Calculated properties

At the DFT (LDA) level, Ba2TeH2 [P-3m1, trigonal] (P = 8 GPa) shows a computed band gap of 1.31 eV.

At the DD-r2SCANH level, Na2ScSbS4 [P2/m, monoclinic] shows a computed band gap of 2.42 eV.